Calculated properties

IrSbSe [P2_13, #198], on the lattice of IrSbS by r²SCAN → calculated bandgap 1.35 eV